Simulation summary

Task: estimate the DFT-PBEsol result for a (101)-oriented Fe2Co4CGe2 surface (space group I4/mmm) (d_slab = 16.5 Å).
Answer: surface formation energy 2.11 J/m²